Simulation summary

amorphous SiO2 film surface with an areal OH density of 4.1/nm², reaction O-[C3H9Si]* + NiCp2 → O-Ni(C5H5)* + [C3H9Si]C5H5 (NiCp2 = bis(cyclopentadienyl)nickel) at a full inhibitor layer of (dimethylamino)trimethylsilane (bound by SiMe3(NMe2) + H* → SiC3H9* + C2H7N; 2.8 per nm²), less one molecule per cell,, 1.45 nm² cell | optB88-vdW//r²SCAN+rVV10 (remark: not checked against measurements; includes a rearrangement of the surface; one patch of a glass that a learned potential made; the slab has a lower form) | overall energy change of reaction from isolated reactants to isolated products: 1.76 eV
bare W(110) surface, H2 adsorbed on a full inhibitor layer of 2,2,6,6-tetramethyl-3,5-heptanedione (enol) (bound by Hthd → C11H19O2* + ½ H2; 1.3 per nm²), 1.48 nm² cell | rev-vdW-DF2//r²SCAN+rVV10 (remark: r2SCAN+rVV10 missed its lab check on layers' densities and losses) | molecular adsorption energy (negative if bound): -0.10 eV
chlorinated monoclinic HfO2(-111), with 2.3 terminal Cl and 6.9 bridging Cl per nm², reaction Cl* + Hf(MeCp)2Me(OMe) → Me* + Hf(MeCp)2Cl(OMe) (Hf(MeCp)2Me(OMe) = methoxo(methyl)bis(methylcyclopentadienyl)hafnium), 1.31 nm² cell | rev-vdW-DF2//r²SCAN+rVV10 (remark: not checked against measurements; includes the strain of a crowded layer) | energy change of reaction from isolated reactants to adsorbed products: -0.45 eV | overall energy change of reaction from isolated reactants to isolated products: 0.12 eV | energy of desorption of the volatile product: 0.58 eV
TiN(111) surface with a full O monolayer at bulk-continuation N sites, one in three O present as O-H, bis(ethylcyclopentadienyl)ruthenium adsorbed on a full inhibitor layer of 3-hexyne (bound by hexyne + H* → C6H11*; 3.1 per nm²), 1.62 nm² cell, gas at 10 Pa | transition-state theory on r²SCAN+rVV10 (remark: not checked against measurements; with estimated vibrations) | log10(θ) at adsorption-desorption equilibrium for the intact molecule, 250 °C, reactions ignored: -9.0
bare Ru(0001), reaction Hf(NMe2)4 → C8H23HfN4* + H* (by C-H scission; Hf(NMe2)4 = tetrakis(dimethylamido)hafnium) at a full inhibitor layer of octylphosphonic acid (bound by OctPO3H2 → PC8H18O3* + ½ H2; 5.7 per nm²), 1.57 nm² cell | r²SCAN+rVV10 (remark: not checked against measurements; a structure isn't fully relaxed; a surface atom is drawn up, over an unknown barrier; from a constrained structure, not a true saddle) | transition-state energy relative to the separated reactants: 9.34 eV | activation energy E_a referenced to the adsorbed state: 9.91 eV | shift of the transition-state energy by the inhibitor, inhibited less uninhibited surface, each at its best site: 12.91 eV